First-principles data

Crystal, Case, Functional, Remark, Result
"hydroxylated α-Al2O3(0001), with 15.3 bridging OH per nm²", "reaction O-H* + O-In(OH)2* → (O)2In(OH)* + H2O (condensation; following O-H* + InMe3 → O-InMe2* + CH4 and then O-InMe2* + H2O → O-InMe(OH)* + CH4 and then O-InMe(OH)* + H2O → O-In(OH)2* + CH4; the grafted In is bonded to one O and two OH of the surface), 1.37 nm² cell", r2SCAN+rVV10, -, energy of the slab's highest occupied state with respect to vacuum prior to reaction -5.77 eV; energy of the slab's lowest unoccupied state relative to the vacuum level before reaction -1.25 eV; change in outward dipole moment per cell from the initial surface to the transition state 0.06 e Å
(101) surface of α-cristobalite SiO2 with 4.9 Q³ silanols per nm², "reaction O-Si(OEt)3* + H2 → O-SiH(OEt)2* + EtOH (co-reactant's ligand exchange; following O-H* + Si(OEt)4 → O-Si(OEt)3* + EtOH; the grafted Si is bonded to one O of the surface), computational cell spanning 1.63 nm^2", r2SCAN+rVV10, -, "position of the slab's highest filled level on the vacuum scale following the reaction and release of any volatile product -7.46 eV; energy of the slab's lowest unoccupied state relative to the vacuum level after reaction and removal of any gas-phase product -0.93 eV; post-step minus pre-step surface dipole moment per cell (outward positive, any released gas excluded) 0.12 e Å"
monoclinic ZrO2(-111) hydroxylated to 4.5 bridging OH/nm², "reaction O-H* + ZnEt2 → O-ZnEt* + C2H6 (first ligand exchange), computational cell spanning 1.33 nm^2", r2SCAN+rVV10, -, energy of the slab's highest occupied state with respect to vacuum prior to reaction -6.53 eV; energy of the slab's lowest unoccupied state relative to the vacuum level before reaction -2.10 eV; position of the slab's highest filled level on the vacuum scale following the reaction and release of any volatile product -6.11 eV; energy of the slab's lowest unoccupied state relative to the vacuum level after reaction and removal of any gas-phase product -2.01 eV
H-terminated Si0.5Ge0.5(100)-(2×1) with one H per dimer atom, "etch step (*Ge)(*Si)GeF2 + HF(g) + H2O(g) → (*Si)GeF3 + *GeH + H2O(g) (HF breaking the Ge-Ge back bond, with H2O as the proton's relay; once the site has reacted with 1 HF), Ge centre, initial d(Ge–F) = 1.75, 1.77 Å, d(Ge–Si) = 2.39 Å, d(Ge–Ge) = 2.42 Å, breaking the bond initially 2.42 Å long, 1.22 nm² cell", r2SCAN+rVV10, "its k-points omit Γ, so the gap may be too wide; one random arrangement of the alloy", "energy of the highest occupied state of the initial slab, referenced to vacuum -5.43 eV; slab LUMO energy vs. vacuum before the reaction step -3.69 eV; highest occupied orbital energy ε_HOMO of the slab relative to E_vac (post-step, any volatile product removed) -5.65 eV"
MoS2 monolayer missing one top S in every 16, "etch step SF4(g) → F (on 3 Mo) + SF3 (near the surface, with no covalent bond to it) (SF4 breaking its S-F bond), lateral cell size: 1.40 nm²", r2SCAN+rVV10, "its k-points omit Γ, so the gap may be too wide", "energy of the highest occupied state of the initial slab, referenced to vacuum -6.07 eV; slab LUMO energy vs. vacuum before the reaction step -4.85 eV"
OH-terminated amorphous InGaZnO4 (6.9 OH nm⁻²), "reaction O-H* + Si2H6 → O-SiH3* + SiH4 (first ligand exchange), computational cell spanning 1.16 nm^2", r2SCAN+rVV10, one patch of a glass that a learned potential made, energy of the slab's highest occupied state with respect to vacuum prior to reaction -5.86 eV; energy of the slab's lowest unoccupied state relative to the vacuum level before reaction -3.99 eV; change in outward dipole moment per cell from the initial surface to the transition state -0.19 e Å; Hirshfeld charge at the TS geometry of the O atom taking part in the reaction -0.21 e
dimerized Si(100)-(2×1) with one terminal Si-Cl bond per dimer atom, "etch step (*Si)2(*SiCl)Si• + Cl2(g) → (*Si)2(*SiCl)SiCl + Cl(g) (the dangling bond taking Cl from Cl2), lateral cell size: 1.18 nm²", r2SCAN+rVV10, "its k-points omit Γ, so the gap may be too wide", "energy of the highest occupied state of the initial slab, referenced to vacuum -6.07 eV; slab LUMO energy vs. vacuum before the reaction step -4.94 eV; highest occupied orbital energy ε_HOMO of the slab relative to E_vac (post-step, any volatile product removed) -6.21 eV"
H-terminated 4H-SiC(0001) (one H per surface Si atom), "etch step (*C)SiH3 + *Si-H → *C-*Si + SiH4(g), where the two that stay were already bonded before the step (SiH4 leaving, with a neighbour's H; once the site has reacted with 2 H2), lateral cell size: 0.98 nm²", r2SCAN+rVV10, may include the relief of strain in an etched pit; on the hexagonally stacked one of this polytype's two terraces, "highest occupied orbital energy ε_HOMO of the slab relative to E_vac (post-step, any volatile product removed) -5.55 eV; slab LUMO energy vs. vacuum after reaction, with any gas-phase product removed -3.48 eV; post-reaction outward dipole of the simulation cell minus that of the pre-reaction surface (any gas-phase product excluded) 0.02 e Å"
(10-10)-oriented AlN functionalized with a single NH2 at every surface Al site and a single H at every surface N site, "reaction N-AlH2(NEtMe2)* + NH3 → N-AlH(NH2)(NEtMe2)* + H2 (co-reactant's ligand exchange; following N-H* + AlH3(NEtMe2) → N-AlH2(NEtMe2)* + H2; the grafted Al is bonded to one N and two NH2 of the surface), computational cell spanning 0.93 nm^2", r2SCAN+rVV10, "a ligand had already left the adsorbed group, unlike in the equation; the reference surface relaxed to a lower form; the starting fragment isn't quite the equation's", energy of the slab's highest occupied state with respect to vacuum prior to reaction -5.25 eV; energy of the slab's lowest unoccupied state relative to the vacuum level before reaction -1.16 eV; position of the slab's highest filled level on the vacuum scale following the reaction and release of any volatile product -5.04 eV; energy of the slab's lowest unoccupied state relative to the vacuum level after reaction and removal of any gas-phase product -0.98 eV
"Ge(100)-(2×1), with one H on each dimer atom", "etch step (*Ge)2(*GeH)GeH + N2O(g) → (*Ge)2GeH-O-*GeH + N2(g) (N2O inserting O into the Ge-Ge dimer bond), 1.28 nm² cell", r2SCAN+rVV10, "its k-points omit Γ, so the gap may be too wide", "energy of the highest occupied state of the initial slab, referenced to vacuum -4.92 eV; slab LUMO energy vs. vacuum before the reaction step -3.54 eV; highest occupied orbital energy ε_HOMO of the slab relative to E_vac (post-step, any volatile product removed) -5.03 eV"
amorphous Si3N4 with 4.3 NH2 and 4.3 NH per nm², "reaction N-H* + SiH3(NiPr2) → N-SiH3* + HNiPr2 (first ligand exchange), computational cell spanning 1.16 nm^2", r2SCAN+rVV10, its edge-sharing tetrahedra may be unusually reactive; one patch of a glass that a learned potential made, "position of the slab's highest filled level on the vacuum scale following the reaction and release of any volatile product -4.81 eV; energy of the slab's lowest unoccupied state relative to the vacuum level after reaction and removal of any gas-phase product -1.00 eV; post-step minus pre-step surface dipole moment per cell (outward positive, any released gas excluded) -0.19 e Å"
GaN(10-10) surface with one terminal Ga-F bond per top-layer Ga and one terminal N-H bond per top-layer N, "etch step *Ga + *NH + HF(g) + NH3(g) → *Ga-F + *NH-H + NH3(g) (HF splitting its H-F bond over Ga and NH, with NH3 as the proton's relay), lateral cell size: 0.99 nm²", r2SCAN+rVV10, -, "energy of the highest occupied state of the initial slab, referenced to vacuum -8.09 eV; slab LUMO energy vs. vacuum before the reaction step -5.19 eV"
clean GaP(110), "reaction Ga(C2H5)3(g) → Ga(C2H5)2* + C2H5* (dissociative adsorption; Ga(C2H5)2 goes to the P atom and C2H5 to the Ga atom) at two bonded surface atoms (bare Ga and bare P), 1.25 nm² cell", r2SCAN+rVV10, "its k-points omit Γ, so the gap may be too wide", energy of the slab's highest occupied state with respect to vacuum prior to reaction -5.79 eV; energy of the slab's lowest unoccupied state relative to the vacuum level before reaction -3.92 eV
"fluorinated wurtzite ZnO(0001), with 5.6 bridging F per nm²", "etch step *ZnF + HCl(g) → *ZnF-Cl + H (on 1 F), where Cl is shared with Zn (HCl splitting its H-Cl bond), at a site with one Zn that starts bonded to O at 1.93, O at 1.93, O at 1.94 and F at 2.07 Å, 1.08 nm² cell", r2SCAN+rVV10, the polar slab has an unscreened field, "energy of the highest occupied state of the initial slab, referenced to vacuum -6.82 eV; slab LUMO energy vs. vacuum before the reaction step -5.23 eV; μ⊥(products adsorbed) − μ⊥(initial surface) per cell, positive toward the vacuum -0.07 e Å"